PBEsol gives RP-structured Sr2HfO4 (single-domain (001) film, +2% epitaxial strain, P42/ncm phase, parent Ruddlesden-Popper axes a ≤ b, T = 0 K, fixed strain) (remark: not checked against measurements) an effective out-of-plane k value over ±1 MV/cm of 13.4, a through-thickness polarization induced by a 1 MV/cm field of 1.10 μC/cm² and an out-of-plane energy storage density at 1 MV/cm of 0.55 J/cm³. PBEsol gives an anatase cell of 16 TiO2 units in which aluminum replaces 2 of the titanium atoms and 1 oxygen atom is missing (one special quasirandom structure, stress-free, space group P1, ideal anatase axes ordered a ≤ b, monodomain, fixed strain, T = 0 K) (remark: the same calculation in r2SCAN+rVV10 missed its lab check) a dielectric constant along b between fields of ±1 MV/cm of 45.6, a ΔP_b at 1 MV/cm (stiffer polarity) of 3.93 μC/cm², an energy stored per unit volume in a 1 MV/cm field along the stiffer of the ±b directions of 1.95 J/cm³, a change in polarization on applying 1 MV/cm along the softer of the ±b directions of 3.96 μC/cm² and a W_st (1 MV/cm, E ∥ b, softer sense) of 1.98 J/cm³. PBEsol gives a rutile TiO2/GeO2 (101) superlattice (alternating 2 and 1 cation planes, relaxed to zero stress, space group P21/c, ideal rutile axes, single-domain response at constant strain and 0 K) (remark: the same calculation in r2SCAN+rVV10 missed its lab check; undoped rutile TiO2 comes out much too soft) an ε_r (E ⊥ layers, between ±1 MV/cm) of 37.5, an out-of-plane ΔP at E = 1 MV/cm of 3.23 μC/cm² and a capacitive energy density with an electric field of 1 MV/cm across the layers of 1.61 J/cm³. LDA gives perovskite SrTiO3 with 2 Sc for Ti and 1 O vacancy in 8 formula units (lowest arrangement found, stress-free, space group Pm, pseudocubic axes a ≤ b ≤ c, single domain at 0 K and fixed strain) (remark: the same calculation in r2SCAN+rVV10 missed its lab check; the cell is polar, so this may be a frozen ferroelectric's response; its symmetry isn't settled; omits the quantum motion that keeps real SrTiO3 non-polar) a dielectric constant along b between fields of ±1 MV/cm of 133, a field-induced polarization along b at 1 MV/cm of 11.65 μC/cm² and an energy stored per unit volume in a 1 MV/cm field parallel to b of 3.93 J/cm³. LDA predicts that rs-MgO (single-domain I4/mmm film, (001) orientation, biaxial strain of -1%, a ≤ b in pseudocubic notation, fixed cell at 0 K) (remark: not checked against measurements; r2SCAN+rVV10 misses the rise in permittivity seen in real (Be,Mg)O films) has an effective out-of-plane k value over ±1 MV/cm of 10.4, a through-thickness polarization induced by a 1 MV/cm field of 0.83 μC/cm² and an out-of-plane energy storage density at 1 MV/cm of 0.41 J/cm³. r²SCAN+rVV10 with PBEsol's Born charges and ε∞ predicts that rutile TiO2 with 4 Sc for Ti and 4 Ta for Ti in 8 formula units (lowest arrangement found, stress-free, space group P-421m, the ideal rutile cell's axes a ≤ b, single domain at 0 K and fixed strain) (remark: this method missed its lab check; undoped rutile TiO2 comes out much too soft) has a dielectric constant along b between fields of ±1 MV/cm of 35.6, a field-induced polarization along b at 1 MV/cm of 3.06 μC/cm² and an energy stored per unit volume in a 1 MV/cm field parallel to b of 1.53 J/cm³. LDA predicts that a CaTiO3-based perovskite alloy with 1 Al on the Ti sublattice and 1 F on the O sublattice per 8 formula units (0 K clamped monodomain response, lowest-energy atomic arrangement found, zero-stress geometry in P1, axes a_pc ≤ b_pc ≤ c_pc) (remark: the same calculation in r2SCAN+rVV10 missed its lab check; the cell is polar, so this may be a frozen ferroelectric's response; r2SCAN+rVV10 overestimates undoped CaTiO3's permittivity) has a ΔD/(ε_0 ΔE) along c between E = ±1 MV/cm of 109, a field-induced polarization at 1 MV/cm along c (stiffer field polarity) of 8.60 μC/cm², a stored energy density at 1 MV/cm along c (stiffer field polarity) of 3.81 J/cm³, a polarization change ΔP from 0 to 1 MV/cm along the softer of the ±c directions of 10.51 μC/cm² and a stored energy density W at E = 1 MV/cm (E ∥ c, softer sense) of 4.75 J/cm³. r²SCAN+rVV10 with PBEsol's Born charges and ε∞ gives (Be, F) co-doped rutile TiO2 with 1 Be replacing Ti and 2 F replacing O in 16 formula units (lowest in energy of the configurations sampled, zero-stress P1 structure, undistorted rutile axes a ≤ b, monodomain at 0 K with strain held fixed) (remark: this method missed its lab check; the rutile cell is partly reconstructed; the rutile cell can't hold a distortion that may lower it; undoped rutile TiO2 comes out much too soft) a ΔD/(ε_0 ΔE) along c between E = ±1 MV/cm of 140, a field-induced polarization at 1 MV/cm along c (stiffer field polarity) of 12.28 μC/cm², a stored energy density at 1 MV/cm along c (stiffer field polarity) of 5.96 J/cm³, a polarization change ΔP from 0 to 1 MV/cm along the softer of the ±c directions of 12.34 μC/cm² and a stored energy density W at E = 1 MV/cm (E ∥ c, softer sense) of 6.04 J/cm³. PBEsol predicts that perovskite SrZrO3 ((110) film at 0% biaxial strain, space group P-1, pseudocubic axes a ≤ b, single domain at 0 K and fixed strain) (remark: not checked against measurements) has an effective out-of-plane k value over ±1 MV/cm of 38.0, a through-thickness polarization induced by a 1 MV/cm field of 3.28 μC/cm² and an out-of-plane energy storage density at 1 MV/cm of 1.63 J/cm³. r²SCAN+rVV10 with PBEsol's Born charges and ε∞ predicts that a CaTiO3-based perovskite alloy with 1 Y on the Ti sublattice and 1 F on the O sublattice per 8 formula units (0 K clamped monodomain response, lowest-energy atomic arrangement found, zero-stress geometry in P1, axes a_pc ≤ b_pc ≤ c_pc) (remark: this method missed its lab check; the field probably drives it into or near another form; the cell is polar, so this may be a frozen ferroelectric's response; r2SCAN+rVV10 overestimates undoped CaTiO3's permittivity) has a dielectric constant along b between fields of ±1 MV/cm of 106, a ΔP_b at 1 MV/cm (stiffer polarity) of 5.20 μC/cm², an energy stored per unit volume in a 1 MV/cm field along the stiffer of the ±b directions of 2.43 J/cm³, a change in polarization on applying 1 MV/cm along the softer of the ±b directions of 13.32 μC/cm² and a W_st (1 MV/cm, E ∥ b, softer sense) of 6.83 J/cm³. LDA predicts that SrSnO3 perovskite ((111)-oriented film under -2% biaxial strain, space group P21/c, pseudocubic axes with a ≤ b ≤ c, single domain, 0 K, constant strain) (remark: not checked against measurements) has an effective out-of-plane k value over ±1 MV/cm of 15.7, a through-thickness polarization induced by a 1 MV/cm field of 1.30 μC/cm² and an out-of-plane energy storage density at 1 MV/cm of 0.65 J/cm³. PBEsol gives a perovskite SrTiO3/CaTiO3 (111) superlattice (2 and 2 cation planes in turn, stress-free, space group P1, pseudocubic axes a ≤ b ≤ c, single domain at 0 K and fixed strain) (remark: the same calculation in r2SCAN+rVV10 missed its lab check; functionals disagree on whether it's polar; seems to include a switch that may be irreversible; the cell is polar, so this may be a frozen ferroelectric's response; omits the quantum motion that keeps real SrTiO3 non-polar) an ε_r (E ⊥ layers, between ±1 MV/cm) of 303, a polarization induced by 1 MV/cm (normal to the layers, in the stiffer sense) of 15.48 μC/cm², an energy density stored at 1 MV/cm (normal to the layers, in the stiffer sense) of 5.82 J/cm³, a polarization induced by 1 MV/cm (normal to the layers, in the softer sense) of 38.04 μC/cm² and an energy density stored at 1 MV/cm (normal to the layers, in the softer sense) of 5.81 J/cm³. PBEsol gives rutile-type TiO2 ((101) film at +3% biaxial strain, space group P1, the ideal rutile cell's axes, single domain at 0 K and fixed strain) (remark: the same calculation in r2SCAN+rVV10 missed its lab check; the field probably drives it into or near another form; undoped rutile TiO2 comes out much too soft) an effective out-of-plane k value over ±1 MV/cm of 420, an induced out-of-plane polarisation at a field of 1 MV/cm, in the stiffer sense of 36.89 μC/cm² and a stored energy density U (E = 1 MV/cm, out of plane, stiffer polarity) of 20.40 J/cm³. PBEsol predicts that perovskite BaTiO3:Sn (2 Sn_Ti per 8 f.u.) (one quasi-random cell, stress-free, space group Cm, pseudocubic axes a ≤ b ≤ c, single domain at 0 K and fixed strain) (remark: the same calculation in r2SCAN+rVV10 missed its lab check; the cell is polar, so this may be a frozen ferroelectric's response) has a dielectric constant along b between fields of ±1 MV/cm of 49.7, a ΔP_b at 1 MV/cm (stiffer polarity) of 3.36 μC/cm², an energy stored per unit volume in a 1 MV/cm field along the stiffer of the ±b directions of 1.62 J/cm³, a change in polarization on applying 1 MV/cm along the softer of the ±b directions of 5.26 μC/cm² and a W_st (1 MV/cm, E ∥ b, softer sense) of 3.03 J/cm³. PBEsol predicts that a perovskite SrTiO3/BaZrO3 (001) superlattice (2 and 2 cation planes in turn, stress-free, space group Pc, pseudocubic axes a ≤ b, single domain at 0 K and fixed strain) (remark: the same calculation in r2SCAN+rVV10 missed its lab check; the cell is polar, so this may be a frozen ferroelectric's response; omits the quantum motion that keeps real SrTiO3 non-polar) has an ε_r (E ⊥ layers, between ±1 MV/cm) of 53.5, a polarization induced by 1 MV/cm (normal to the layers, in the stiffer sense) of 4.60 μC/cm², an energy density stored at 1 MV/cm (normal to the layers, in the stiffer sense) of 2.27 J/cm³, a polarization induced by 1 MV/cm (normal to the layers, in the softer sense) of 4.70 μC/cm² and an energy density stored at 1 MV/cm (normal to the layers, in the softer sense) of 2.34 J/cm³.